Simulation summary

Task: estimate the PBEsol at r2SCAN's lattice result for an oxygen vacancy defect complexed with carbon substituting for aluminum in alpha-alumina (charge state +3, C1 symmetry).
Answer: average distance between the defect C atom and 3 neighboring O atoms 1.296 Å

Task: estimate the RPBE at r2SCAN's lattice result for zinc substituting for gallium complexed with carbon substituting for oxygen in monoclinic gallium oxide (+3 charge state, on 4-fold gallium and 3-fold oxygen sites, in C1 symmetry).
Answer: average distance between the defect C atom and 3 neighboring O atoms 1.300 Å

Q: What does DFT (r2SCAN) give for C on Si's site next to S on O's site in α-quartz SiO2 (space group P3221) (charge +1, C1 symmetry)?
A: The average distance between the defect C atom and 3 neighboring O atoms is 1.284 Å and the total spin moment m<sub>spin</sub> is 1 Bohr magnetons.

Task: estimate the PBEsol at r2SCAN's lattice result for tin substituting for hafnium complexed with carbon substituting for oxygen in monoclinic hafnium oxide (charge state +4, 3-fold coordinated O site, C1 symmetry).
Answer: average distance between the defect C atom and 3 neighboring O atoms 1.294 Å